Calculated properties

hexagonal Zr3PtCu2Al3 (#189)
functional: hybrid DFT (HSE06)
lowest q = 0 optical phonon frequency ν_opt (minus sign if imaginary): 122.2 cm-1

hexagonal MnAl5 (#189), +1.5% biaxial strain in the (0001) plane
functional: vdW-DF3-opt1
lowest q = 0 optical phonon frequency ν_opt (minus sign if imaginary): 164.2 cm-1

tetragonal TiSiC2 (#115), -1% uniaxial strain along [001]
functional: DFT (r2SCAN)
lowest q = 0 optical phonon frequency ν_opt (minus sign if imaginary): 152.4 cm-1

cubic NbNi5 (#216), at 4 GPa
functional: hybrid DFT (HSE06)
lowest q = 0 optical phonon frequency ν_opt (minus sign if imaginary): 114.2 cm-1

tetragonal BaAg2Si2 (#139), -2% biaxial strain in the (110) plane
functional: DFT (r2SCAN)
lowest q = 0 optical phonon frequency ν_opt (minus sign if imaginary): 64.10 cm-1

rhombohedral BaSrSe2O6 (#148)
functional: r²SCAN+D4
lowest q = 0 optical phonon frequency ν_opt (minus sign if imaginary): 70.98 cm-1
ε∞ (isotropic average): 3.042
n∞ (orientational average): 1.744
refractive index difference ne − no: -0.136

monoclinic Mg2ZnHg3Se3Te3 (#8)
functional: DFT-PBEsol
lowest q = 0 optical phonon frequency ν_opt (minus sign if imaginary): 25.58 cm-1

orthorhombic ordered KCl0.2I0.8 (#71)
functional: DFT (r2SCAN)
lowest q = 0 optical phonon frequency ν_opt (minus sign if imaginary): 14.59 cm-1
ε∞ (isotropic average): 2.648
n∞ (orientational average): 1.627

tetragonal LaIrGa3 (#107), on the lattice of LaNiGa3
functional: SOGGA
lowest q = 0 optical phonon frequency ν_opt (minus sign if imaginary): 61.75 cm-1

tetragonal YScCu2O2Te2 (#99)
functional: DFT (r2SCAN)
lowest q = 0 optical phonon frequency ν_opt (minus sign if imaginary): 47.04 cm-1

WPt5 (P-62m), +2% uniaxial strain along [1-100]
functional: DFT (r2SCAN)
lowest q = 0 optical phonon frequency ν_opt (minus sign if imaginary): 69.21 cm-1

trigonal Hf2ZrTiN4 (#156)
functional: PET-OMAD-S (machine-learned potential)
lowest q = 0 optical phonon frequency ν_opt (minus sign if imaginary): 94.59 cm-1